At the r2SCAN on HSE06 geometries level, a defect pair of a calcium-for-gallium substitution and an indium-for-gallium substitution (Ca_Ga–In_Ga) in monoclinic gallia (charge +1, spin 1, on the Ga site with 6 O at a mean 2.00 Å and the Ga site with 6 O at a mean 2.00 Å, about C1 symmetry, nucleus: Ga with 4 O at 1.80 to 1.91 Å, 1.91 Å from the atom with the most spin) (remark: the isotropic part lacks core polarization; in a test radical the isotropic part was over 25% off the all-electron value) shows a ⁶⁹Ga isotropic hyperfine coupling of -38.7 MHz and a b(⁶⁹Ga) (axial hf term, A∥ = a + 2b) of 0.80 MHz.
According to PBEsol on HSE06 geometries, tungsten in an interstitial position (W_i) in hexagonal gallium(III) nitride (charge +1, spin 1/2, about Cs symmetry, nucleus: Ga with 4 N at 1.89 to 1.98 Å and 1 W at 2.57 Å, 2.57 Å from the atom with the most spin) (remark: the isotropic part lacks core polarization) has a ⁶⁹Ga isotropic hyperfine coupling of -20.7 MHz and a b(⁶⁹Ga) (axial hf term, A∥ = a + 2b) of 2.77 MHz.